DFT results

1. Si32P4O74 supercell representing PSG with Si/P = 8, reaction P-O + H2 → P-H + H-O of one molecule with one P-O bond, at one 1.59 Å bond picked as typical, with the attacked P bonded to 4 O, and the leaving O to 2 P at an angle of 133° to the bond: rev-vdW-DF2 on r²SCAN+rVV10 geometries (remark: not checked against measurements; the glass is a bond-switching model) energy of the molecular precursor state relative to the gas-phase molecule plus the empty glass -0.07 eV
2. a-Hf2Si2O5N2, reaction Hf-O + H2O → Hf-OH + H-O of one molecule with one Hf-O bond, at one 2.36 Å bond picked as typical, with the attacked Hf bonded to 6 O and 1 N, and the leaving O to 3 Hf at angles of 91° and 124° to the bond: rev-vdW-DF2 on r²SCAN+rVV10 geometries (remark: not checked against measurements; a learned potential made the glass; the search is unsure in glasses with a metal) energy of the molecular precursor state relative to the gas-phase molecule plus the empty glass -0.16 eV
3. amorphous Ta2O5, reaction Ta-O + HF → Ta-F + H-O of one molecule with one Ta-O bond, at one 2.07 Å bond picked as typical, with the attacked Ta bonded to 6 O, and the leaving O to 3 Ta at angles of 106° and 106° to the bond: PBE0-D3(BJ) on r²SCAN+rVV10 geometries (remark: not checked against measurements; a learned potential made the glass; the search is unsure in glasses with a metal) energy of the molecular precursor state relative to the gas-phase molecule plus the empty glass -0.11 eV
4. amorphous Si2N2O, reaction Si-O + HF → Si-F + H-O of one molecule with one Si-O bond, at one 1.63 Å bond picked for a low transition state, with the attacked Si bonded to 3 O and 1 N, and the leaving O to 2 Si at an angle of 120° to the bond: r²SCAN on r²SCAN+rVV10 geometries (remark: not checked against measurements; a learned potential made the glass) energy of the molecular precursor state relative to the gas-phase molecule plus the empty glass -0.42 eV
5. hydrogenated a-SiCN containing 39 atom % H (Si36N22C28H54 supercell), reaction Si-CH3 + NH3 → Si-NH2 + CH4 of one molecule with one Si-CH3 bond, at one 1.85 Å bond picked for a low product, with the attacked Si bonded to 2 N and 2 C, and the leaving C to 3 H and 1 Si at angles of 108°, 110° and 114° to the bond: PBE0-D3(BJ) on r²SCAN+rVV10 geometries (remark: not checked against measurements; the glass is a bond-switching model) energy of the molecular precursor state relative to the gas-phase molecule plus the empty glass -0.32 eV
6. a-Si3N4, reaction Si-N + HF → Si-F + H-N of one molecule with one Si-N bond, at one 1.66 Å bond picked for a low transition state, with the attacked Si bonded to 4 N, and the leaving N to 3 Si at angles of 113° and 121° to the bond: r²SCAN on r²SCAN+rVV10 geometries (remark: not checked against measurements; a learned potential made the glass) energy of the molecular precursor state relative to the gas-phase molecule plus the empty glass -0.42 eV
7. amorphous SiOCN with 11% H (modelled as Si40O40N18C10H14), reaction Si-N + NH3 → Si-NH2 + H-N of one molecule with one Si-N bond, at one 1.73 Å bond picked as typical, with the attacked Si bonded to 2 O, 1 N and 1 C, and the leaving N to 3 Si at angles of 116° and 118° to the bond: r²SCAN+rVV10 (remark: not checked against measurements; the glass is a bond-switching model) energy of the molecular precursor state relative to the gas-phase molecule plus the empty glass -0.63 eV
8. amorphous SiBCN containing 8 atomic percent hydrogen (modeled as Si28B24N54C8H10), reaction B-N + H2O → B-OH + H-N of one molecule with one B-N bond, at one 1.43 Å bond picked as typical, with the attacked B bonded to 3 N, and the leaving N to 3 B at angles of 111° and 123° to the bond: r²SCAN on r²SCAN+rVV10 geometries (remark: not checked against measurements; the glass is a bond-switching model; this glass's gap and easiest reactions may be those of defects) energy of the molecular precursor state relative to the gas-phase molecule plus the empty glass -0.49 eV
9. silicon oxycarbide (amorphous, 9 at% C, 0 at% H, model formula Si42C10O64), reaction Si-O + H2 → Si-H + H-O of one molecule with one Si-O bond, at one 1.67 Å bond picked for a low transition state, with the attacked Si bonded to 4 O, and the leaving O to 2 Si at an angle of 158° to the bond: rev-vdW-DF2 on r²SCAN+rVV10 geometries (remark: not checked against measurements; the glass is a bond-switching model) energy of the molecular precursor state relative to the gas-phase molecule plus the empty glass -0.12 eV
10. borosilicate glass with an atomic ratio B:Si = 4:15 (modeled as Si30B8O72), reaction Si-O + H2O → Si-OH + H-O of one molecule with one Si-O bond, at one 1.63 Å bond picked as typical, with the attacked Si bonded to 4 O, and the leaving O to 2 Si at an angle of 140° to the bond: r²SCAN+rVV10 (remark: not checked against measurements; the glass is a bond-switching model) energy of the molecular precursor state relative to the gas-phase molecule plus the empty glass -0.49 eV
11. a-SiN:H with 20 at.% H (Si44N62H26 model), reaction Si-H + H2S → Si-SH + H2 of one molecule with one Si-H bond, at one 1.47 Å bond picked as typical, with the attacked Si bonded to 1 H and 3 N, and the leaving H to 1 Si: PBE0-D3(BJ) on r²SCAN+rVV10 geometries (remark: not checked against measurements; the glass is a bond-switching model) energy of the molecular precursor state relative to the gas-phase molecule plus the empty glass 0.12 eV
12. organosilicate glass (SiCOH) with two methyl groups to three Si (modelled as Si27C18O45H54), reaction Si-O + H2O → Si-OH + H-O of one molecule with one Si-O bond, at one 1.64 Å bond picked for a low product, with the attacked Si bonded to 3 O and 1 C, and the leaving O to 2 Si at an angle of 140° to the bond: PBE0-D3(BJ) on r²SCAN+rVV10 geometries (remark: not checked against measurements; the glass is a bond-switching model) energy of the molecular precursor state relative to the gas-phase molecule plus the empty glass -0.34 eV
13. a-GeO2, reaction Ge-O + HF → Ge-F + H-O of one molecule with one Ge-O bond, at one 1.76 Å bond picked as typical, with the attacked Ge bonded to O at 1.75, O at 1.76, O at 1.77 and O at 1.77 Å, and the leaving O to 2 Ge at an angle of 126° to the bond: PBE0-D3(BJ) on r²SCAN+rVV10 geometries (remark: not checked against measurements; a learned potential made the glass) energy of the molecular precursor state relative to the gas-phase molecule plus the empty glass -0.43 eV
14. x = 1.75 composition of a-SiOₓ modeled by Si40O70, reaction Si-Si + HF → Si-F + H-Si of one molecule with one Si-Si bond, at one 2.29 Å bond picked for a low transition state, with the attacked Si bonded to 3 O and 1 Si, and the leaving Si to 3 O and 1 Si at angles of 100°, 109° and 120° to the bond: PBE0-D3(BJ) on r²SCAN+rVV10 geometries (remark: not checked against measurements; the glass is a bond-switching model) energy of the molecular precursor state relative to the gas-phase molecule plus the empty glass 0.26 eV
15. 7 at.% F-doped silica glass (SiOF) modeled as Si36F8O68, reaction Si-F + HCl → Si-Cl + HF of one molecule with one Si-F bond, at one 1.58 Å bond picked as typical, with the attacked Si bonded to F at 1.58, O at 1.60, O at 1.60 and O at 1.62 Å, and the leaving F to 1 Si: r²SCAN+rVV10 (remark: not checked against measurements; the glass is a bond-switching model) energy of the molecular precursor state relative to the gas-phase molecule plus the empty glass -0.44 eV
16. methylated silica glass (SiCOH) with equal numbers of methyl groups and Si atoms (simulation cell Si22C22O33H66), reaction Si-CH3 + HF → Si-F + CH4 of one molecule with one Si-CH3 bond, at one 1.85 Å bond picked for a low product, with the attacked Si bonded to 3 O and 1 C, and the leaving C to 3 H and 1 Si at angles of 110°, 110° and 113° to the bond: PBE0-D3(BJ) on r²SCAN+rVV10 geometries (remark: not checked against measurements; the glass is a bond-switching model) energy of the molecular precursor state relative to the gas-phase molecule plus the empty glass -0.20 eV